Computed values

Task: estimate the HSE06 result for BrCl5InLiNa2 (P1, no. 1) (remark: doubtful: it includes the strain energy of another functional's geometry).
Answer: E_mix (ref. Na2LiInBr6 and Na2LiInCl6, both R3) 1.780 meV per atom

Task: estimate the HSE06 result for Br4Cl2InLiNa2 (P1, no. 1) (remark: doubtful: it includes the strain energy of another functional's geometry).
Answer: E_mix (ref. Na2LiInBr6 and Na2LiInCl6, both R3) 0.591 meV per atom